Task: estimate the r²SCAN+rVV10 with HSE06 band edges result for the YZn (100) [Pm-3m]/CdTe (110) [F-43m] contact (remark: this method failed a lab check: a barrier's change between two metals on one substrate).
Answer: Schottky barrier height for electrons 0.19 eV and Schottky barrier height for holes 1.10 eV

Task: estimate the r²SCAN with HSE06 band edges result for a Zr2Rh contact to Cd2SeTe (001) (remark: this method failed its lab check).
Answer: Schottky barrier height for electrons -0.27 eV and Schottky barrier height for holes 1.37 eV

Q: What does r²SCAN+rVV10 with HSE06 band edges give for the Nb3Ge (100) [Pm-3n]/La2SiO5 (100) [P21/c] contact (remark: this method failed a lab check: a barrier's change between two metals on one substrate)?
A: The Schottky barrier height for electrons is 2.22 eV and the Schottky barrier height for holes is 4.02 eV.

Task: estimate the r²SCAN with HSE06 band edges result for a Ni4B3 contact to 3C-SiC (001) (remark: this method failed its lab check).
Answer: Schottky barrier height for electrons 0.50 eV and Schottky barrier height for holes 1.73 eV